Calculated properties

crystal  space group  system  functional  remark  result
Zr-N cleavage by aqueous OH⁻ etchant on surface-oxidized Zr nitride (surface cluster model ZrF₃-NHZr(OH)₃)  -  extra explicit H2O: 3, etchant: 1 mol/L, reaction type: hydrolysis  ωB97M-V/SMD//B3LYP-D4  this method missed its lab check; the change with temperature is unreliable; the metal has fewer neighbors than in many solids, so may react far more easily than its film; the metal may hold too few waters; ωB97M-V's barriers on metals are below measured ones; forms with a further bridge, which can be much lower, were left out  Gibbs free energy of activation ΔG‡ at 80 °C for the greatest climb from the reactants or any previously reached minimum 83.3 kJ mol⁻¹; common logarithm of the transition-state theory (TST) rate per bond per second in 1 molar etchant at 80 °C 0.5
amorphous ternary oxide containing gallium and zinc in a mole ratio of 1 to 5  -  Zn atom (bonded to 4 O; 3.18 Å from the defect) at interstitial H (charge -1; as H on metal; nearest metals Zn at 1.7 Å, Ga at 1.8 Å, Zn at 2.2 Å, Zn at 3.0 Å and Zn at 3.1 Å)  r2SCAN  not checked against measurements; a learned potential made the glass; usually not the lowest form at this charge; without the cell's charged background, about 0.2 eV higher per unit of positive charge; with the core hole its sign may differ  initial-state contribution to the Zn 1s binding energy shift from the average over Zn atoms in the defect-free film -0.01 eV; Zn 1s binding energy shift without final-state effects, relative to the same atom in the absence of the defect 0.09 eV
Ti₃AlC(001)/m-HfO₂(001)/Ti₃AlC(001) MIM structure  -  O atom (bonded to 3 Hf at 1.98 to 2.13 Å; 3.4 Å from the defect's centre; 4.3 Å into the monoclinic HfO2(001) from the electrode's outer plane) at Nb on Hf's site (2.2 Å into the monoclinic HfO2(001) from the electrode's outer plane) in a stack  PBEsol ΔSCF on r²SCAN geometries  atoms' shifts narrowly missed their lab check; one small model of the interface; the stack's own moments are left out; the shift's zero is unsure by a few tenths of an eV  O 1s XPS chemical shift relative to the average binding energy 3–5.5 Å from the metal electrode in defect-free monoclinic HfO₂(001) -0.58 eV; initial-state contribution to the O 1s core-level shift relative to the average line 3 to 5.5 Å from the metal in defect-free monoclinic HfO₂(001) -0.63 eV; O 1s final-state shift relative to the mean line of defect-free monoclinic HfO₂(001) between 3 and 5.5 Å from the metal 0.05 eV
aqueous oxidation of the Si-Sb bond of SiF3-SbH2 (a cluster model of antimony-doped silicon) by H2O2  -  3 additional explicit water molecules, 1 M etchant, stepwise oxidation  ωB97M-V/C-PCM//B3LYP-D4  this method missed its lab check; the change with temperature is unreliable  common logarithm of the transition-state theory (TST) rate per bond per second in 1 molar etchant at 80 °C 2.3
amorphous ternary oxide containing indium and gallium in a mole ratio of 3 to 1  -  In atom (with a share of the trapped electrons; neighbours O at 2.10, 2.13, 2.17 and 2.20 Å; nearest metal Ga at 3.12 Å; 1.85 Å from the defect) at an O vacancy (charge 0; the missing O was bonded to 4 In; nearest metals In at 1.8 Å, In at 2.0 Å, In at 2.4 Å, In at 2.6 Å and In at 3.3 Å)  LAK on r²SCAN geometries  such values missed their lab check, which had only other elements; a learned potential made the glass; it may ionize in a larger cell; the sign means little, as η is near 1  ¹¹⁵In NMR quadrupolar coupling parameter C_Q 251 MHz; quadrupole asymmetry parameter η 0.76
gaseous Sn(SMe)4  -  name: tetrakis(methanethiolato)tin  binary-encounter-Bethe (BEB) theory on G0W0 levels//ωB97X-D3(BJ)  this method missed its lab check  total electron ionization (EI) cross-section maximum 33.3 Å²
4H-silicon carbide  -  defect pair of vanadium incorporated on the silicon sublattice and a carbon vacancy, 4H polytype, charge -2, spin 1/2, on the hexagonal site of C and the quasi-cubic site of Si, about Cs symmetry, nucleus: V with 3 C at 2.12 to 2.26 Å and 3 Si at 2.49 to 2.59 Å, part of the defect and with the most spin  PBEsol on HSE06 geometries  -  Voronoi spin population of the atom 0.939 electrons
monoclinic hafnium oxide  -  Y_Hf-Hᵢ pair, overall spin moment 0 μB when the defect charge is 0, 1 μB when it is -1  DD-r²SCAN  one charge is never the lowest (negative U)  total mass-weighted distortion ΔQ (0/-1) 2.50 amu^½ Å; maximum atomic displacement between charge states 0 and -1 0.20 Å
Si(111) with every top Si atom bearing a single F  -  etch step (*Si)SiF3 + Br(g) → *Si• + SiBrF3(g) (Br• breaking the last Si-Si back bond; once the site has reacted with 2 F2), 1.15 nm² surface cell  HSE06-D3(BJ)//r²SCAN+rVV10  this method missed its lab check on barriers; an adsorbed atom starts beneath the surface; semilocal DFT tends to lower or remove radicals' barriers  max_(i<j) (E_j − E_i) along the reaction path, including desorption 0.51 eV
a free-standing (-111) film of 6 cation layers cut from monoclinic (P21/c) ZrO2  -  bare, doped with 2 Sc for Zr and 1 O vacancy per 44 Å² cell, dopants in the middle layers  r²SCAN+rVV10  not checked against measurements  dopant-induced mean bond-vector change of cation layer 1 (counted from each surface and averaged over both faces) 0.04 Å; dopant-induced mean bond-vector change of cation layer 2 (counted from each surface and averaged over both faces) 0.06 Å; dopant-induced mean bond-vector change of cation layer 3 (counted from each surface and averaged over both faces) 0.26 Å
h-BN-like BeO with 8.33% Zn substitution on the cation sublattice, layers constrained to be planar  -  zero stress, one Be₄₄Zn₄O₄₈ special quasirandom structure (SQS)  PBEsol  not checked against measurements  energy difference from the wurtzite phase, E − E_wurtzite 278.1 meV per formula unit
H₂SO₄-assisted hydrolysis of the Si–O bond in Si(OH)₃-OH in water  -  3 extra explicit H2O, [preassociated etchant] = 1 M, associative alternative to the lowest-energy path found  PBE0-D3(BJ)/SMD//B3LYP-D4  this method missed its lab check  Gibbs free energy of activation ΔG‡ at 25 °C for the greatest climb from the reactants or any previously reached minimum 64.4 kJ mol⁻¹
amorphous ternary oxide containing indium and gallium in a mole ratio of 2 to 1  -  O atom (bonded to 2 In and 1 Ga; 2.48 Å from the defect) at interstitial H (charge +1; as a hydroxyl; nearest metals Ga at 2.4 Å, In at 2.6 Å, Ga at 2.9 Å, In at 2.9 Å and In at 3.1 Å)  r2SCAN  such values missed their lab check; a learned potential made the glass  oxygen-17 quadrupolar coupling C_Q 5.40 MHz; quadrupole asymmetry parameter η 0.18
amorphous ternary oxide containing gallium and zinc in a mole ratio of 5 to 1  -  Ga atom (neighbours O at 1.88, 1.92, 2.00, 2.01 and 2.03 Å; nearest metal Ga at 2.85 Å; 4.36 Å from the defect) at an O vacancy with two H 2.3 and 2.4 Å away (charge +1; as H2; the missing O was bonded to 3 Ga; the metals nearest to the vacant site are Ga at 1.7 Å, Ga at 2.6 Å, Ga at 2.8 Å, Ga at 2.9 Å and Ga at 3.4 Å)  r2SCAN  a learned potential made the glass; this form is never the stable one in HSE06  atomic s spin population ρ_s in the PAW sphere 0.004 electrons; atomic p spin population (PAW sphere) 0.003 electrons; d spin density integrated over the atom's PAW sphere 0.001 electrons
Nb₂N (diniobium nitride)  P-31m, trigonal  Rhᵢ  r2SCAN  not checked against measurements; a lower, disordered structure isn't counted  Rh defect formation energy (reference: elemental bulk Rh) 5.13 eV
sapphire (alumina)  -  Ta_Al, charge +1, spin 1/2, about C1 symmetry, nucleus: Al with 6 O at 1.84 to 1.98 Å, 3.29 Å from the atom with the most spin  HSE06  -  aluminum-27 nuclear quadrupole coupling eQV_zz/h 2.40 MHz; η 0.62; Voronoi spin population of the atom 0.005 electrons; s contribution to the site's PAW-sphere spin magnetisation 0.002 electrons; PAW-sphere p spin population of the atom 0.002 electrons; d-projected spin magnetization within the atom's PAW sphere 0.001 electrons
the reaction SiH3Cl* → SiH3* + Cl* on Ru/Si-terminated CsCl-type RuSi(110) precovered with 2.1 tmm per nm²  -  0.97 nm² cell, tmm: trimethylenemethane  harmonic transition-state theory on r²SCAN+rVV10//rev-vdW-DF2  the same calculation in rev-vdW-DF2 missed its lab check on clean surfaces' barriers; it may split as it lands; the barrier may be too high, as the path starts above the reactants' lowest state; the path may rise further; only an estimate, as no saddle converged  log10 of the rate constant of the forward reaction in s⁻¹ at 200 °C 4.1; log10 of the rate constant of the forward reaction in s⁻¹ at 300 °C 5.6; log10 of the rate constant of the forward reaction in s⁻¹ at 400 °C 6.6
AlN (aluminum nitride)  -  C_N-Si_Al pair, charge +1, spin 1/2, about Cs symmetry, nucleus: Al with 3 N at 1.86 to 1.87 Å and 1 C at 2.11 Å, 2.11 Å from the atom with the most spin  DD-PBE0 on HSE06 geometries  -  aluminum-27 nuclear quadrupole coupling eQV_zz/h 14.0 MHz; Voronoi spin population of the atom 0.076 electrons
amorphous In-Ga-Zn oxide (In:Ga:Zn = 3:1:1)  -  In atom (bonded to 6 O; to 5 O without the defect; 2.45 Å from the defect) at interstitial H (charge -1; as a hydroxyl; nearest metals Zn at 2.3 Å, In at 2.4 Å, In at 2.5 Å, In at 3.0 Å and In at 3.2 Å)  LAK on r²SCAN geometries  such values missed their lab check, which had only other elements; a learned potential made the glass; it may ionize in a larger cell; metals trap two of the electrons, and in HSE06 such forms are almost never as stable as charge +1  ¹¹⁵In NMR quadrupolar coupling parameter C_Q -234 MHz
fluorinated (-111)-oriented slab of monoclinic HfO₂ with 18.3 × 10¹⁴ fluorine atoms per cm²  -  reaction Hf(CF3COO)* + 3 F* → Hf vacancy + HfF3(CF3COO)(g) at a top Hf atom (originally bonded to 6 F; already out on the surface, 6.3 Å from its lattice site), restructured surface, 1.31 nm² supercell  HSE06-D3(BJ)//r²SCAN+rVV10  not checked against measurements; the surface has many rebuilt forms, and lower ones may exist; the surface is metastable, as it has a lower form  desorption energy (E_des) of the etch product 3.01 eV
SF₆ adsorbate on a hydroxylated In₂O₃(111) surface (bixbyite structure) with a bridging OH coverage of 3.4 per nm²  -  adsorbed without dissociation, 0.56/nm²  r²SCAN+rVV10  not checked against measurements  E_ad (negative values indicate attraction to the surface) -0.41 eV
the reaction Cu(hfac)(cod)(g) + 2 AlH3(N(CH3)3)(g) → CuAl(s) + AlH2(hfac)(g) + cod(g) + 2 N(CH3)3(g) + 2 H2(g)  -  cod: 1,5-cyclooctadiene, hfac: hexafluoroacetylacetonate  ωB97M(2) with measured sublimation enthalpies and rev-vdW-DF2's formation energy of the solid  the same calculation in ωB97M-V missed its lab check  enthalpy change of the reaction at 298 K -0.81 eV
B3-type ZnO with cation-site occupancies of 4.17% Na and 4.17% B  -  zero stress, one Zn₄₄Na₂B₂O₄₈ special quasirandom structure (SQS)  r2SCAN  not checked against measurements  a-axis length 4.522 Å
a parallel bilayer of MgCl2 on SnS2 in AbC AbC stacking  -  sites lettered from the bottom, anions in capitals, strained to a common lattice  rev-vdW-DF2  not checked against measurements  interlayer distance between facing atomic planes 3.085 Å; electrostatic potential difference (vacuum above minus vacuum below) 121.8 mV; rigid-layer shear mode frequency 19.0 cm⁻¹; rigid-layer breathing mode frequency 37.7 cm⁻¹
OSG (SiCOH) with a Si-CH₂-Si to Si-O-Si ratio of 1:3 (Si₃₂C₁₆O₄₈H₃₂ cell)  -  reaction Si-C + HBr → Si-Br + H-C of one molecule with one Si-C bond, at one 1.87 Å bond picked for a low product, with the attacked Si bonded to 2 O and 2 C, and the leaving C to 2 H and 2 Si at angles of 103°, 114° and 116° to the bond, in the product  r²SCAN+rVV10  the glass is a bond-switching model  internuclear distance r between the attacked silicon and the leaving carbon 3.65 Å; separation between the Si under attack and the incoming molecule's Br 2.22 Å; separation between the incoming molecule's Br and the transferred H 5.69 Å; separation between the departing carbon and the hydrogen being transferred 1.09 Å
gas-phase addition pathway from VOCl₃ + HI to V(OH)Cl₃I  -  -  ωB97X-D3(BJ)  -  V partial charge in the first reactant (Hirshfeld scheme) 0.45 e; length of the reacting H–I bond in the second reactant 1.61 Å; Mayer bond order of the second reactant's reacting hydrogen–iodine bond 0.99
HCO adsorbed on Rh(111) with an F precoverage of 9.9 nm⁻²  -  surface cell area 1.01 nm²  rev-vdW-DF2  -  shortest C–Rh bond length between adsorbate and surface 1.97 Å; shortest O–Rh bond length between adsorbate and surface 2.13 Å; d_C–H of the adsorbed species 1.11 Å; d_C–O of the adsorbed species 1.23 Å
a-Ga₂O₃  -  O atom (neighbours Ga at 1.87 Å (which has 3 O), Ga at 1.95 Å (5 O), Ga at 1.95 Å (4 O); 1.91 Å from the defect) at an O vacancy with one H 3.0 Å away (charge 0; as H on metal; the missing O was bonded to 3 Ga; the metals nearest to the vacant site are Ga at 1.2 Å, Ga at 1.8 Å, Ga at 2.5 Å, Ga at 3.1 Å and Ga at 3.2 Å)  HSE06 on r²SCAN geometries  a learned potential made the glass; this form is never the stable one in HSE06  atomic s spin population ρ_s in the PAW sphere 0.004 electrons; atomic p spin population (PAW sphere) 0.073 electrons
amorphous ternary oxide containing gallium and zinc in a mole ratio of 2 to 1  -  O atom (neighbours Ga at 1.89 Å (which has 4 O), Ga at 1.92 Å (4 O), Ga at 1.94 Å (4 O); 2.19 Å from the defect) at an O vacancy (charge +2; the missing O was bonded to 3 Ga; nearest metals Ga at 1.7 Å, Ga at 1.9 Å, Ga at 2.5 Å, Ga at 3.3 Å and Zn at 3.3 Å)  HSE06 ΔSCF on r²SCAN geometries  not checked against measurements; a learned potential made the glass; includes a lasting rearrangement of the glass; without the cell's charged background, about 0.2 eV higher per unit of positive charge  core-electron binding energy shift ΔCEBE of O 1s from the O mean in the defect-free film 0.75 eV
ordered Mg₀.₅Zn₀.₅O  Pmc2₁, orthorhombic  Pdᵢ, ordered phase of the alloy  DD-RSH-CAM  a lower state may be missing; a further charge may be stable; this method missed its lab check  maximum stable charge state, q_max 4 e; minimum stable charge q_min 0.00 e
Co (cobalt)  P6₃/mmc, hexagonal  stretched along [0001], otherwise unconstrained  PBEsol  -  Cauchy stress at 1% tensile strain 4.00 GPa; Cauchy stress at 2.5% tensile strain 9.53 GPa; Cauchy stress at 5% tensile strain 17.5 GPa; Cauchy stress at 7.5% tensile strain 24.0 GPa; Cauchy stress at 10% tensile strain 29.4 GPa
hydroxylated anatase TiO₂(001) surface (4.7 terminal OH/nm²)  -  C atom (in C4H12NSi; bonded to 2 H, N and C; one of 2 alike) of the adsorbed product of the step O-H* + SiH2(NEt2)2 → O-SiH2(NEt2)* + HNEt2, adsorption density 0.78 nm⁻²  HSE06 ΔSCF on r²SCAN+rVV10 geometries  not checked against measurements; the real surface's full reconstruction is left out; the product may have lower forms  C 1s CLS relative to the free SiH2(NEt2)2 molecule, C bound to 2 H, N and C -0.53 eV